Calculated properties

Ca2AlF7 (Pnma)
functional: r2SCAN
bulk modulus: 78 GPa

Sc4Sb3S (Cmmm)
functional: r2SCAN+rVV10
bulk modulus: 78 GPa